Simulation summary

[DFT (r2SCAN)] TaNbN₂ in P-3m1, +2.25% [1-100]/[0001] shear strain: N(E) within ~0.2 eV of E_F = 0.175 states/eV per atom
[GW (G₀W₀@PBE)] MgHgS₂ in R3m, (0001) plane strained biaxially by +3%: calculated direct gap E_g,dir = 1.319 eV
[rev-vdW-DF2] Sn₄C₃Ge in P3m1, [1-100] axis strained uniaxially by -1%: mean transverse strain ε_trans = 0.259 %
[PBE0@PBE] LiCaInF₆ in P-31c, lattice parameters set to LiCaGaF₆ values: calculated direct gap E_g,dir = 8.776 eV